Within DFT-r2SCAN, TiTaC2 (P4/mmm) is found to have an αV/3 at 300 K of 5.7 ppm/°C, a mean αL (300–1000 K) of 6.9 ppm/°C, a full-QHA average linear expansion coefficient α at 300 K of 5.9 ppm/°C, an average Gruneisen parameter at 300 K of 1.82, a (∂P/∂T)_V at 300 K of 5.1 MPa/K and a ΔVZP/V_static of 0.60 % of volume.

Within DFT-r2SCAN, cubic TiAl3 is found to have an αV/3 at 300 K of 11.1 ppm/°C, a mean αL (300–1000 K) of 12.3 ppm/°C, a full-QHA average linear expansion coefficient α at 300 K of 11.6 ppm/°C, an electronic contribution to the thermal expansion coefficient of 0.1 ppm/°C, an average Gruneisen parameter at 300 K of 1.59 and a (∂P/∂T)_V at 300 K of 3.8 MPa/K. Experiment gives TiAl3 (I4/mmm) a linear thermal expansion coefficient of 13.5 10⁻⁶/K.

Within r2SCAN+rVV10, wurtzite CdTe (P63mc) is found to have an αV/3 at 300 K of 4.5 ppm/°C, a mean αL (300–1000 K) of 4.8 ppm/°C, a full-QHA average linear expansion coefficient α at 300 K of 4.8 ppm/°C, an average Gruneisen parameter at 300 K of 0.49, a (∂P/∂T)_V at 300 K of 0.57 MPa/K and a ΔVZP/V_static of 0.26 % of volume. Experiment gives CdTe (F-43m) a Grüneisen parameter of 0.52 (high-temperature value, thermal expansion). Experiment gives CdTe (zincblende, F-43m) a linear thermal expansion coefficient of 4.9 10⁻⁶/K (average).

rock-salt NiO was studied in r2SCAN+U, where its αV/3 at 300 K equals 9.8 ppm/°C, its mean αL (300–1000 K) equals 11.4 ppm/°C, its full-QHA average linear expansion coefficient α at 300 K equals 10.2 ppm/°C, its average Gruneisen parameter at 300 K equals 1.66, its (∂P/∂T)_V at 300 K equals 6.0 MPa/K and its ΔVZP/V_static equals 0.86 % of volume. Measurements on it find a linear thermal expansion coefficient of 14 10⁻⁶/K. Measurements on NiO (trigonal, R-3m) find a Grüneisen parameter of 1.391 (single crystal, 296 K, ultrasonic pulse).

Within DFT-r2SCAN, TiTa3C4 (Pm-3m) is found to have an αV/3 at 300 K of 5.8 ppm/°C, a mean αL (300–1000 K) of 6.9 ppm/°C, a full-QHA average linear expansion coefficient α at 300 K of 5.9 ppm/°C, an average Gruneisen parameter at 300 K of 1.95, a (∂P/∂T)_V at 300 K of 5.5 MPa/K and a ΔVZP/V_static of 0.55 % of volume.

tetragonal NbBO4 (I41/amd) was studied in DFT-r2SCAN, where its αV/3 at 300 K equals 3.4 ppm/°C, its mean αL (300–1000 K) equals 4.9 ppm/°C, its full-QHA average linear expansion coefficient α at 300 K equals 3.4 ppm/°C, its average Gruneisen parameter at 300 K equals 0.97, its (∂P/∂T)_V at 300 K equals 2.7 MPa/K and its ΔVZP/V_static equals 0.73 % of volume.

Within r2SCAN+rVV10, wurtzite ZnTe (P63mc) is found to have an αV/3 at 300 K of 8.2 ppm/°C, a mean αL (300–1000 K) of 8.6 ppm/°C, a full-QHA average linear expansion coefficient α at 300 K of 8.6 ppm/°C, an average Gruneisen parameter at 300 K of 0.89, a (∂P/∂T)_V at 300 K of 1.3 MPa/K and a ΔVZP/V_static of 0.36 % of volume. In the lab, ZnTe (F-43m) shows a linear thermal expansion coefficient of 8.2 10⁻⁶/K (300 K). In the lab, ZnTe (zincblende, F-43m) shows a Grüneisen parameter of 0.07 (low-temperature limit, from thermal expansion).

L10 MnGa (P4/mmm) was studied in DFT-r2SCAN, where its αV/3 at 300 K equals 16.8 ppm/°C, its full-QHA average linear expansion coefficient α at 300 K equals 18.6 ppm/°C, its electronic contribution to the thermal expansion coefficient equals 0.1 ppm/°C, its average Gruneisen parameter at 300 K equals 1.73, its (∂P/∂T)_V at 300 K equals 4.8 MPa/K and its ΔVZP/V_static equals 0.65 % of volume.

rhombohedral ordered Hg0.5Cd0.5Te (R3m) was studied in r2SCAN+rVV10, where its αV/3 at 300 K equals 4.1 ppm/°C, its mean αL (300–1000 K) equals 4.4 ppm/°C, its full-QHA average linear expansion coefficient α at 300 K equals 4.4 ppm/°C, its average Gruneisen parameter at 300 K equals 0.45, its (∂P/∂T)_V at 300 K equals 0.53 MPa/K and its ΔVZP/V_static equals 0.26 % of volume.

B2 VRu (Pm-3m) was studied in DFT-r2SCAN, where its αV/3 at 300 K equals 7.6 ppm/°C, its mean αL (300–1000 K) equals 8.0 ppm/°C, its full-QHA average linear expansion coefficient α at 300 K equals 8.0 ppm/°C, its average Gruneisen parameter at 300 K equals 1.89, its (∂P/∂T)_V at 300 K equals 5.6 MPa/K and its ΔVZP/V_static equals 0.31 % of volume.

Within r2SCAN+rVV10, tetragonal CdIn2SnAs4 (I-42m) is found to have an αV/3 at 300 K of 4.9 ppm/°C, a mean αL (300–1000 K) of 5.3 ppm/°C, a full-QHA average linear expansion coefficient α at 300 K of 5.1 ppm/°C, an average Gruneisen parameter at 300 K of 0.61, a (∂P/∂T)_V at 300 K of 0.86 MPa/K and a ΔVZP/V_static of 0.30 % of volume.

Within r2SCAN+rVV10, trigonal Ge2Sb2Te5 is found to have an αV/3 at 300 K of 17.2 ppm/°C, a full-QHA average linear expansion coefficient α at 300 K of 21.0 ppm/°C, an electronic contribution to the thermal expansion coefficient of -0.1 ppm/°C, an average Gruneisen parameter at 300 K of 1.12, a (∂P/∂T)_V at 300 K of 1.5 MPa/K and a ΔVZP/V_static of 0.29 % of volume. In the lab, Ge2Sb2Te5 (phase not stated) shows a linear thermal expansion coefficient of 23.5 10⁻⁶/K (300 to 900 K).

zinc-blende GaAs (F-43m) was studied in DFT-r2SCAN, where its αV/3 at 300 K equals 6.4 ppm/°C, its mean αL (300–1000 K) equals 7.0 ppm/°C, its full-QHA average linear expansion coefficient α at 300 K equals 6.6 ppm/°C, its average Gruneisen parameter at 300 K equals 0.82, its (∂P/∂T)_V at 300 K equals 1.4 MPa/K and its ΔVZP/V_static equals 0.37 % of volume. Experimentally, GaAs (F-43m) has a linear thermal expansion coefficient of 5.7 10⁻⁶/K (293 to 473 K) and a Grüneisen parameter of 0.72 (298 K).

cubic Zn2Ti3O8 (P4332) was studied in DFT-r2SCAN, where its αV/3 at 300 K equals 5.7 ppm/°C, its mean αL (300–1000 K) equals 7.2 ppm/°C, its full-QHA average linear expansion coefficient α at 300 K equals 5.8 ppm/°C, its average Gruneisen parameter at 300 K equals 0.87, its (∂P/∂T)_V at 300 K equals 2.4 MPa/K and its ΔVZP/V_static equals 0.72 % of volume.

Within DFT-r2SCAN, Cr5Ge3 (I4/mcm) is found to have an αV/3 at 300 K of 18.1 ppm/°C, a full-QHA average linear expansion coefficient α at 300 K of 19.7 ppm/°C, an electronic contribution to the thermal expansion coefficient of -0.1 ppm/°C, an average Gruneisen parameter at 300 K of 1.61, a (∂P/∂T)_V at 300 K of 4.3 MPa/K and a ΔVZP/V_static of 0.69 % of volume.

Within DFT-r2SCAN, beta-Si3N4 is found to have an αV/3 at 300 K of 1.1 ppm/°C, a mean αL (300–1000 K) of 2.6 ppm/°C, a full-QHA average linear expansion coefficient α at 300 K of 1.1 ppm/°C, an average Gruneisen parameter at 300 K of 0.40, a (∂P/∂T)_V at 300 K of 0.84 MPa/K and a ΔVZP/V_static of 0.70 % of volume. Measurements on it find a linear thermal expansion coefficient of 3.2 10⁻⁶/K (ceramic, hot-pressed sintered body) and a Grüneisen parameter of 0.72 (β).